DFT results

We ran PBEsol on In₄GaSb₃P₂ [Imm2, no. 44] and found that its energy relative to the composition-weighted average of In₄GaP₅ and In₄GaSb₅ in their Imm2 forms is 23.48 meV per atom.